First-principles data

[r2SCAN meta-GGA] SrLaRu2O6 (I4/mmm, tetragonal): enthalpy of formation = -2.21 eV atom⁻¹
[DFT (PBE)] K2PtF6 (P-3m1, trigonal): computed smallest direct band-gap energy Eg,dir = 2.54 eV